Calculated properties

With r2SCAN, we obtain for MgTaCoOs in F$\bar{4}$3m, #216 a largest site-resolved magnetic moment of 1.02 Bohr magnetons, a μ_0M_s of 0.00 T, an abs(P(E$_F$)) of 0.00 % and a lowest energy among non-FM spin configurations, referenced to FM of -27 meV per magnetic atom. Calculations on Ti$_2$AlC in R$\bar{3}$m, #166 with r2SCAN yield a largest site-resolved magnetic moment of 0.38 Bohr magnetons, a μ_0M_s of 0.00 T, an abs(P(E$_F$)) of 0.00 % and a lowest energy among non-FM spin configurations, referenced to FM of -6 meV per magnetic atom. Calculations on Y$_7$TiGeW$_7$O$_{32}$ in P1, #1 with r²SCAN+U (remark: the magnetic order is undecided) yield a largest site-resolved magnetic moment of 0.43 Bohr magnetons, a μ_0M_s of 0.14 T and a lowest energy among non-FM spin configurations, referenced to FM of 0.0 meV per magnetic atom. With r2SCAN, we obtain for Mg$_3$Co$_4$GaSnGe$_3$ in P4/nmm, #129 a largest site-resolved magnetic moment of 0.87 Bohr magnetons, a μ_0M_s of 0.00 T, an abs(P(E$_F$)) of 0.00 % and a lowest energy among non-FM spin configurations, referenced to FM of -21 meV per magnetic atom. Calculations on orthorhombic YFeO3 in Pnma with PBEsol yield a largest site-resolved magnetic moment of 3.44 Bohr magnetons, a μ_0M_s of 0.00 T and a lowest energy among non-FM spin configurations, referenced to FM of -81 meV per magnetic atom. As measured, it has a saturation magnetisation of 0.011 T (300 K, weak ferromagnet, canted sublattices). With r²SCANh, we obtain for In15Mo8SbO48 in Cmm2 (remark: the magnetic order is undecided) a largest site-resolved magnetic moment of 0.51 Bohr magnetons and a μ_0M_s of 0.03 T. Calculations on TaVO$_4$ in I$\bar{4}$m2, #119 with HSE06 yield a largest site-resolved magnetic moment of 1.54 Bohr magnetons, a μ_0M_s of 0.00 T and a lowest energy among non-FM spin configurations, referenced to FM of -1 meV per magnetic atom. Calculations on Rb$_3$MnRh$_2$Hf$_4$O$_{14}$ in P$\bar{1}$, #2 with r2SCAN (remark: the magnetic order is undecided) yield a largest site-resolved magnetic moment of 3.26 Bohr magnetons, a μ_0M_s of 0.12 T and a lowest energy among non-FM spin configurations, referenced to FM of 0.0 meV per magnetic atom.